- beta-potassium bismuth sulfide: the relaxation of a second structure type (r2SCAN) ΔE_g (DFT) on going to the chalcopyrite phase -0.15 eV, volume change on transformation to the chalcopyrite structure 22.3 %
- AgLiF2 in R-3m: the relaxation of a second structure type (r2SCAN) ΔE_g (DFT) on going to the chalcopyrite phase -0.39 eV, volume change on transformation to the chalcopyrite structure 4.6 %
- TlAgO2 in R-3m: the relaxation of a second structure type (r2SCAN) ΔE_g (DFT) on going to the chalcopyrite phase 0.00 eV, volume change on transformation to the chalcopyrite structure -1.2 %
- RbScTe2 in R-3m: the relaxation of a second structure type (r2SCAN) ΔE_g (DFT) on going to the chalcopyrite phase 1.19 eV, volume change on transformation to the chalcopyrite structure 26.1 %